Relaxed structures from a DFT study of Sb on Si's site at the Frank partial of vacancy type in Si (Fd-3m)

They can include metastable forms and reference structures, such as a clean host or a free molecule. Learned potentials proposed many of the starting structures, and made any amorphous part.

The defect in the dipole's cell (SbSi615, charge +1), relaxed in r2SCAN:
616
Lattice="21.269 -20.057 -2.2998 19.0102 20.057 1.6686 0 0 15.3992" pbc="T T T"
Si 31.867 -7.051 -0.558
Si 34.043 -6.045 -0.589
Si 34.056 -3.651 -0.615
Si 29.597 -3.141 -0.613
Si 36.289 -2.787 -0.623
Si 23.002 -13.383 -0.362
Si 23.032 -11.031 -0.366
Si 29.719 -10.595 -0.448
Si 25.26 -10.16 -0.395
Si 25.293 -7.8 -0.396
Si 20.736 -7.301 -0.358
Si 27.486 -6.8 -0.437
Si 20.725 -4.995 -0.353
Si 27.521 -4.424 -0.428
Si 22.927 -4.223 -0.363
Si 18.587 -1.137 -0.367
Si 18.446 -17.276 -0.339
Si 20.718 -16.522 -0.347
Si 20.747 -14.172 -0.341
Si 16.191 -13.322 -0.303
Si 16.202 -10.96 -0.295
Si 18.484 -10.343 -0.33
Si 18.497 -8.025 -0.337
Si 14.018 -6.884 -0.294
Si 14.032 -4.551 -0.329
Si 16.337 -4.173 -0.344
Si 22.747 -1.944 -0.297
Si 11.762 -9.717 -0.196
Si 11.729 -7.33 -0.164
Si 24.856 -1.127 -0.219
Si 24.848 1.139 -0.174
Si 7.361 -6.054 -0.085
Si 7.394 -3.636 -0.043
Si 9.662 -2.887 -0.048
Si 2.824 -0.38 0.042
Si 27.118 1.388 0.04
Si 7.313 0.439 0.129
Si 9.547 -0.348 0.24
Si 30.747 0.363 1.076
Si 32.98 -0.427 1.189
Si 30.744 -3.889 1.316
Si 32.922 -2.865 1.307
Si 13.174 -1.369 1.277
Si 39.709 -0.378 1.303
Si 37.463 0.397 1.279
Si 30.727 -6.32 1.368
Si 15.452 -1.138 1.435
Si 30.629 2.909 1.368
Si 32.898 3.657 1.364
Si 32.927 6.076 1.405
Si 26.374 -13.255 1.536
Si 26.401 -10.878 1.524
Si 28.582 -9.88 1.484
Si 28.621 -7.49 1.477
Si 24.126 -7.141 1.538
Si 26.322 -3.881 1.522
Si 15.42 1.127 1.533
Si 28.558 7.352 1.483
Si 28.524 9.74 1.516
Si 21.867 -17.286 1.575
Si 24.124 -16.488 1.568
Si 17.324 -14.124 1.613
Si 24.146 -14.125 1.56
Si 19.602 -13.423 1.588
Si 19.626 -11.084 1.59
Si 21.881 -10.317 1.564
Si 15.114 -10.095 1.638
Si 21.898 -7.985 1.563
Si 15.107 -7.751 1.625
Si 17.397 -7.244 1.591
Si 17.413 -4.947 1.581
Si 24.122 -4.814 1.552
Si 19.632 -4.231 1.575
Si 12.965 -3.658 1.594
Si 19.599 -1.925 1.569
Si 21.745 -1.157 1.623
Si 17.526 1.953 1.606
Si 23.715 1.996 1.592
Si 23.94 4.249 1.647
Si 26.259 4.562 1.647
Si 26.268 6.902 1.616
Si 24.083 10.98 1.616
Si 24.097 13.342 1.624
Si 12.841 -10.644 1.711
Si 26.092 -1.591 1.694
Si 21.621 1.14 1.665
Si 17.35 4.231 1.679
Si 12.77 4.425 1.739
Si 19.548 5.013 1.667
Si 19.544 7.32 1.676
Si 14.99 7.812 1.714
Si 21.782 8.046 1.655
Si 15.025 10.171 1.715
Si 21.801 10.364 1.65
Si 17.252 11.046 1.686
Si 17.284 13.398 1.682
Si 19.539 14.19 1.662
Si 19.569 16.54 1.668
Si 21.841 17.293 1.66
Si 8.415 -6.999 1.823
Si 10.659 -6.372 1.786
Si 10.661 -3.953 1.835
Si 12.801 6.803 1.753
Si 10.568 10.602 1.767
Si 3.981 -3.551 1.91
Si 6.25 -2.802 1.899
Si 3.998 2.802 1.943
Si 10.691 3.147 1.932
Si 6.233 3.662 1.935
Si 6.244 6.056 1.909
Si 8.421 7.057 1.877
Si 6.198 -0.389 2.029
Si 27.712 0.112 2.006
Si 3.962 0.408 1.979
Si 10.564 0.681 2.221
Si 29.747 -0.687 2.944
Si 12.6 -0.121 3.144
Si 34.091 0.405 3.142
Si 34.056 -3.651 3.235
Si 29.602 -3.15 3.238
Si 36.289 -2.787 3.227
Si 36.326 -0.393 3.192
Si 31.867 -7.051 3.292
Si 34.043 -6.046 3.26
Si 34.038 2.82 3.272
Si 36.308 3.57 3.261
Si 29.645 3.991 3.335
Si 31.878 7.026 3.347
Si 29.719 -10.595 3.402
Si 27.485 -6.799 3.416
Si 27.519 -4.421 3.429
Si 16.447 -1.902 3.381
Si 29.634 6.407 3.385
Si 18.446 -17.276 3.511
Si 20.718 -16.522 3.503
Si 20.747 -14.172 3.509
Si 23.002 -13.383 3.488
Si 16.191 -13.323 3.547
Si 23.032 -11.032 3.484
Si 18.483 -10.344 3.52
Si 25.26 -10.16 3.455
Si 18.495 -8.027 3.513
Si 25.293 -7.8 3.455
Si 20.734 -7.306 3.493
Si 20.718 -5.001 3.498
Si 14.033 -4.55 3.521
Si 16.339 -4.171 3.506
Si 22.92 -4.233 3.488
Si 18.59 -1.136 3.485
Si 18.528 1.164 3.537
Si 14.213 1.584 3.452
Si 25.177 7.772 3.545
Si 25.175 10.117 3.533
Si 27.448 10.669 3.46
Si 16.201 -10.961 3.555
Si 14.019 -6.884 3.556
Si 22.728 -1.953 3.561
Si 24.885 -1.272 3.635
Si 20.667 1.949 3.602
Si 27.344 3.691 3.581
Si 13.969 3.871 3.639
Si 20.637 4.253 3.592
Si 16.156 4.824 3.615
Si 22.853 4.971 3.589
Si 16.156 7.152 3.631
Si 22.886 7.27 3.578
Si 18.382 8.001 3.606
Si 18.404 10.333 3.606
Si 13.884 10.89 3.645
Si 20.657 11.104 3.58
Si 13.913 13.266 3.633
Si 20.685 13.442 3.582
Si 16.14 14.139 3.61
Si 22.962 14.142 3.558
Si 16.163 16.502 3.602
Si 18.42 17.302 3.596
Si 11.763 -9.717 3.654
Si 11.729 -7.329 3.686
Sb 24.8 1.201 3.718
Si 11.666 7.497 3.691
Si 11.706 9.886 3.685
Si 7.361 -6.054 3.765
Si 7.394 -3.636 3.806
Si 9.662 -2.887 3.802
Si 9.561 6.325 3.8
Si 2.824 -0.38 3.892
Si 0.578 0.394 3.868
Si 27.296 1.38 3.898
Si 7.367 2.876 3.863
Si 9.547 3.894 3.85
Si 7.313 0.439 3.979
Si 9.547 -0.349 4.09
Si 30.745 0.359 4.932
Si 32.979 -0.428 5.041
Si 13.174 -1.369 5.126
Si 37.463 0.397 5.129
Si 30.727 -6.322 5.219
Si 30.746 -3.892 5.17
Si 32.923 -2.866 5.158
Si 39.709 -0.378 5.153
Si 30.628 2.91 5.22
Si 32.898 3.656 5.215
Si 28.582 -9.88 5.334
Si 28.621 -7.491 5.329
Si 15.452 -1.137 5.285
Si 32.926 6.075 5.256
Si 28.559 7.353 5.337
Si 21.867 -17.286 5.425
Si 24.124 -16.488 5.418
Si 24.146 -14.125 5.41
Si 19.601 -13.423 5.438
Si 26.374 -13.255 5.386
Si 19.626 -11.084 5.44
Si 26.401 -10.879 5.374
Si 21.881 -10.317 5.414
Si 21.898 -7.985 5.413
Si 17.396 -7.244 5.442
Si 24.126 -7.142 5.388
Si 17.414 -4.946 5.432
Si 24.122 -4.814 5.405
Si 19.633 -4.229 5.428
Si 26.322 -3.882 5.385
Si 12.965 -3.658 5.444
Si 19.602 -1.922 5.419
Si 15.419 1.128 5.381
Si 28.524 9.741 5.368
Si 17.324 -14.124 5.463
Si 15.112 -10.097 5.488
Si 15.107 -7.753 5.475
Si 21.748 -1.153 5.491
Si 21.643 1.146 5.548
Si 17.525 1.953 5.458
Si 17.35 4.232 5.53
Si 23.939 4.246 5.532
Si 26.256 4.566 5.507
Si 19.548 5.013 5.524
Si 26.269 6.904 5.464
Si 19.544 7.32 5.527
Si 21.782 8.047 5.507
Si 21.801 10.364 5.499
Si 17.252 11.046 5.536
Si 24.083 10.98 5.466
Si 24.097 13.342 5.474
Si 17.284 13.398 5.532
Si 19.539 14.19 5.512
Si 19.568 16.54 5.518
Si 21.841 17.293 5.51
Si 12.838 -10.648 5.561
Si 10.659 -6.371 5.636
Si 26.09 -1.593 5.589
Si 12.77 4.425 5.589
Si 12.801 6.803 5.603
Si 14.99 7.812 5.564
Si 15.025 10.171 5.564
Si 10.569 10.601 5.616
Si 8.415 -6.998 5.673
Si 10.661 -3.952 5.685
Si 6.25 -2.802 5.748
Si 8.421 7.057 5.726
Si 3.98 -3.551 5.76
Si 3.962 0.408 5.829
Si 23.73 2.003 5.809
Si 3.998 2.802 5.793
Si 10.691 3.147 5.782
Si 6.233 3.662 5.784
Si 6.244 6.056 5.759
Si 6.197 -0.389 5.878
Si 27.708 0.111 5.9
Si 10.563 0.681 6.071
Si 29.745 -0.683 6.809
Si 36.326 -0.393 7.042
Si 12.6 -0.121 6.993
Si 34.091 0.405 6.993
Si 31.868 -7.051 7.144
Si 34.043 -6.046 7.111
Si 34.056 -3.651 7.086
Si 29.602 -3.149 7.09
Si 36.289 -2.787 7.077
Si 34.038 2.819 7.123
Si 36.308 3.569 7.111
Si 16.446 -1.903 7.23
Si 29.629 3.974 7.187
Si 29.629 6.394 7.236
Si 31.873 7.021 7.198
Si 23.002 -13.383 7.338
Si 23.032 -11.031 7.334
Si 29.719 -10.595 7.253
Si 25.261 -10.16 7.305
Si 25.293 -7.8 7.306
Si 20.736 -7.301 7.343
Si 27.486 -6.801 7.268
Si 20.725 -4.995 7.349
Si 27.522 -4.425 7.287
Si 22.927 -4.222 7.34
Si 18.588 -1.137 7.336
Si 14.212 1.584 7.302
Si 27.449 10.671 7.311
Si 18.446 -17.276 7.361
Si 20.718 -16.522 7.353
Si 20.747 -14.172 7.359
Si 16.19 -13.323 7.396
Si 16.201 -10.961 7.405
Si 18.483 -10.343 7.37
Si 18.497 -8.025 7.363
Si 14.018 -6.884 7.406
Si 14.033 -4.55 7.37
Si 16.338 -4.172 7.356
Si 22.748 -1.944 7.418
Si 18.513 1.163 7.393
Si 27.326 3.678 7.433
Si 20.642 4.25 7.445
Si 22.883 7.286 7.437
Si 25.178 7.773 7.396
Si 25.176 10.118 7.382
Si 20.657 11.104 7.43
Si 20.685 13.442 7.432
Si 22.962 14.142 7.407
Si 18.419 17.303 7.445
Si 11.762 -9.717 7.504
Si 11.729 -7.33 7.535
Si 24.855 -1.123 7.49
Si 20.649 1.942 7.467
Si 13.968 3.871 7.489
Si 16.156 4.825 7.465
Si 22.854 4.993 7.459
Si 16.156 7.152 7.481
Si 11.666 7.497 7.54
Si 18.382 8.001 7.457
Si 11.705 9.886 7.535
Si 18.403 10.333 7.456
Si 13.884 10.89 7.495
Si 13.913 13.266 7.483
Si 16.14 14.139 7.459
Si 16.163 16.502 7.452
Si 7.361 -6.054 7.615
Si 24.846 1.14 7.63
Si 9.561 6.325 7.65
Si 7.394 -3.636 7.656
Si 9.662 -2.887 7.651
Si 2.824 -0.38 7.742
Si 0.578 0.394 7.718
Si 27.123 1.389 7.748
Si 7.367 2.876 7.712
Si 9.547 3.894 7.7
Si 7.312 0.44 7.829
Si 9.546 -0.349 7.939
Si 30.747 0.362 8.787
Si 32.979 -0.428 8.893
Si 30.744 -3.889 9.023
Si 32.922 -2.865 9.008
Si 13.173 -1.37 8.976
Si 39.709 -0.378 9.003
Si 37.463 0.397 8.979
Si 30.727 -6.32 9.07
Si 15.45 -1.137 9.134
Si 30.627 2.905 9.07
Si 32.895 3.655 9.065
Si 32.926 6.074 9.106
Si 26.374 -13.255 9.236
Si 26.402 -10.879 9.224
Si 28.582 -9.881 9.184
Si 28.622 -7.492 9.18
Si 24.126 -7.14 9.238
Si 26.314 -3.863 9.229
Si 15.413 1.127 9.235
Si 28.557 7.351 9.186
Si 28.525 9.739 9.217
Si 21.867 -17.286 9.275
Si 24.125 -16.488 9.268
Si 17.324 -14.124 9.313
Si 24.146 -14.125 9.26
Si 19.601 -13.422 9.288
Si 19.626 -11.084 9.29
Si 21.881 -10.316 9.264
Si 15.111 -10.098 9.338
Si 21.899 -7.984 9.263
Si 15.106 -7.753 9.325
Si 17.396 -7.245 9.291
Si 17.415 -4.947 9.281
Si 24.124 -4.812 9.255
Si 19.633 -4.229 9.277
Si 12.964 -3.659 9.293
Si 19.6 -1.923 9.27
Si 21.741 -1.15 9.335
Si 17.517 1.953 9.313
Si 26.268 6.905 9.315
Si 24.083 10.981 9.316
Si 24.098 13.343 9.324
Si 12.838 -10.649 9.41
Si 26.073 -1.575 9.419
Si 21.685 1.15 9.386
Si 17.35 4.232 9.38
Si 23.946 4.193 9.367
Si 12.77 4.426 9.438
Si 26.251 4.57 9.354
Si 19.549 5.013 9.373
Si 19.544 7.319 9.377
Si 14.989 7.812 9.413
Si 21.78 8.054 9.363
Si 15.024 10.171 9.414
Si 21.799 10.37 9.353
Si 17.252 11.047 9.385
Si 17.284 13.399 9.381
Si 19.538 14.191 9.361
Si 19.568 16.54 9.367
Si 21.841 17.293 9.36
Si 8.415 -6.999 9.523
Si 10.659 -6.372 9.485
Si 10.661 -3.953 9.535
Si 23.824 1.924 9.505
Si 12.801 6.803 9.453
Si 10.569 10.601 9.467
Si 3.981 -3.551 9.609
Si 6.25 -2.802 9.598
Si 3.998 2.802 9.643
Si 10.691 3.147 9.631
Si 6.233 3.662 9.634
Si 6.244 6.056 9.609
Si 8.421 7.057 9.576
Si 6.198 -0.389 9.728
Si 27.688 0.13 9.729
Si 3.962 0.408 9.679
Si 10.561 0.68 9.919
Si 29.725 -0.671 10.65
Si 12.595 -0.124 10.843
Si 34.092 0.405 10.843
Si 34.056 -3.651 10.936
Si 29.596 -3.14 10.937
Si 36.289 -2.787 10.927
Si 36.327 -0.393 10.892
Si 31.868 -7.051 10.993
Si 34.044 -6.046 10.961
Si 34.038 2.819 10.972
Si 36.307 3.569 10.961
Si 29.627 3.972 11.036
Si 31.872 7.02 11.047
Si 29.72 -10.596 11.102
Si 27.484 -6.795 11.115
Si 27.515 -4.416 11.129
Si 16.445 -1.903 11.08
Si 29.628 6.392 11.085
Si 18.446 -17.276 11.21
Si 20.719 -16.522 11.202
Si 20.747 -14.172 11.208
Si 23.002 -13.383 11.188
Si 16.19 -13.323 11.246
Si 23.032 -11.031 11.183
Si 18.483 -10.343 11.22
Si 25.261 -10.159 11.154
Si 18.497 -8.025 11.213
Si 25.294 -7.8 11.155
Si 20.736 -7.301 11.192
Si 20.726 -4.994 11.197
Si 14.033 -4.551 11.22
Si 16.338 -4.172 11.205
Si 22.927 -4.219 11.188
Si 18.586 -1.137 11.184
Si 18.53 1.163 11.235
Si 14.202 1.584 11.151
Si 25.177 7.773 11.245
Si 25.175 10.118 11.232
Si 27.448 10.669 11.16
Si 16.201 -10.961 11.254
Si 14.018 -6.884 11.255
Si 22.75 -1.94 11.26
Si 24.857 -1.117 11.336
Si 20.67 1.939 11.298
Si 27.324 3.674 11.277
Si 13.966 3.872 11.339
Si 20.646 4.245 11.292
Si 16.154 4.826 11.314
Si 22.863 4.969 11.288
Si 16.155 7.153 11.331
Si 22.887 7.267 11.278
Si 18.381 8.002 11.306
Si 18.403 10.334 11.306
Si 13.884 10.89 11.345
Si 20.654 11.11 11.28
Si 13.914 13.266 11.333
Si 20.684 13.446 11.282
Si 16.14 14.139 11.31
Si 22.962 14.143 11.257
Si 16.163 16.502 11.302
Si 18.42 17.302 11.295
Si 11.762 -9.718 11.353
Si 11.729 -7.33 11.385
Si 24.835 1.149 11.429
Si 11.666 7.497 11.39
Si 11.706 9.886 11.386
Si 7.361 -6.054 11.464
Si 7.394 -3.636 11.506
Si 9.662 -2.887 11.501
Si 9.548 3.894 11.55
Si 9.562 6.325 11.5
Si 2.824 -0.38 11.592
Si 0.578 0.394 11.567
Si 27.111 1.386 11.593
Si 7.367 2.876 11.562
Si 7.313 0.439 11.679
Si 9.547 -0.348 11.79
Si 30.742 0.363 12.63
Si 32.976 -0.427 12.741
Si 13.172 -1.371 12.827
Si 37.464 0.397 12.828
Si 30.726 -6.318 12.918
Si 30.742 -3.886 12.868
Si 32.921 -2.864 12.857
Si 39.71 -0.378 12.853
Si 30.626 2.905 12.917
Si 32.895 3.655 12.914
Si 28.582 -9.88 13.032
Si 28.622 -7.491 13.026
Si 15.45 -1.138 12.984
Si 32.926 6.074 12.955
Si 28.557 7.351 13.034
Si 21.867 -17.286 13.125
Si 24.125 -16.488 13.118
Si 24.146 -14.125 13.11
Si 19.601 -13.422 13.138
Si 26.374 -13.255 13.086
Si 19.627 -11.084 13.139
Si 26.402 -10.878 13.074
Si 21.881 -10.316 13.113
Si 21.898 -7.984 13.112
Si 17.396 -7.245 13.141
Si 24.126 -7.14 13.087
Si 17.414 -4.947 13.131
Si 24.124 -4.813 13.101
Si 19.632 -4.23 13.125
Si 26.314 -3.864 13.077
Si 12.964 -3.659 13.143
Si 19.599 -1.924 13.117
Si 15.412 1.127 13.077
Si 17.515 1.953 13.148
Si 28.525 9.739 13.066
Si 17.324 -14.124 13.162
Si 15.111 -10.097 13.187
Si 15.106 -7.753 13.175
Si 21.741 -1.151 13.177
Si 21.685 1.149 13.229
Si 17.35 4.233 13.228
Si 23.946 4.194 13.21
Si 26.251 4.569 13.197
Si 19.549 5.013 13.217
Si 26.268 6.904 13.164
Si 19.544 7.319 13.225
Si 21.78 8.054 13.199
Si 21.799 10.37 13.197
Si 17.252 11.047 13.235
Si 24.083 10.981 13.165
Si 24.097 13.343 13.174
Si 17.284 13.399 13.232
Si 19.538 14.191 13.212
Si 19.569 16.54 13.218
Si 21.842 17.293 13.21
Si 12.838 -10.648 13.26
Si 10.659 -6.372 13.335
Si 26.073 -1.577 13.263
Si 23.824 1.923 13.311
Si 12.77 4.425 13.289
Si 12.801 6.803 13.303
Si 14.99 7.812 13.264
Si 15.024 10.171 13.264
Si 10.569 10.601 13.317
Si 8.415 -6.999 13.372
Si 10.661 -3.953 13.384
Si 6.25 -2.802 13.448
Si 8.422 7.056 13.426
Si 3.981 -3.551 13.459
Si 3.962 0.408 13.529
Si 3.998 2.802 13.493
Si 10.691 3.147 13.482
Si 6.233 3.662 13.484
Si 6.244 6.056 13.458
Si 6.198 -0.389 13.578
Si 27.687 0.129 13.573
Si 10.564 0.681 13.771
Si 29.725 -0.672 14.496
Si 36.327 -0.393 14.741
Si 12.6 -0.122 14.694
Si 34.092 0.405 14.69
Si 34.038 2.82 14.821
Si 36.308 3.57 14.81
Si 16.445 -1.903 14.93
Si 29.63 3.974 14.884
Si 29.629 6.394 14.933
Si 31.873 7.02 14.897
Si 14.213 1.584 15.002
Si 27.448 10.67 15.009
Si 18.509 1.162 15.075
Si 20.643 1.943 15.124
Si 27.327 3.676 15.121
Si 20.643 4.25 15.14
Si 22.855 4.992 15.117
Si 22.883 7.285 15.119
Si 25.178 7.772 15.094
Si 25.176 10.118 15.083
Si 20.657 11.103 15.13
Si 20.685 13.442 15.132
Si 22.962 14.142 15.107
Si 18.42 17.303 15.145
Si 13.968 3.871 15.189
Si 16.156 4.824 15.163
Si 16.156 7.152 15.181
Si 11.666 7.497 15.24
Si 18.382 8.001 15.155
Si 11.706 9.886 15.235
Si 18.403 10.333 15.155
Si 13.884 10.89 15.195
Si 13.914 13.266 15.183
Si 16.14 14.139 15.16
Si 16.163 16.502 15.152
Si 0.578 0.394 15.417
Si 7.367 2.876 15.412
Si 9.547 3.894 15.4
Si 9.562 6.325 15.35
